According to PET-OMat-S (machine-learned potential), Tl3GaAlSb5 (Imm2) (-1.6% biaxial strain in the (010) plane) has an E_strain of 4.029 meV/atom and an average in-plane stress (tensile positive) of -1.144 GPa.